Calculated properties

With PBE+rVV10L, we obtain for trigonal ordered Sc0.5Al0.5Hf1.5Zr0.5N (P3m1) (remark: doubtful: it includes the strain energy of another functional's geometry) an energy of mixing ΔE_mix (reference states: ScHf4AlN2 and ScZr4AlN2, both in space group P-6m2) of 2.063 meV/atom.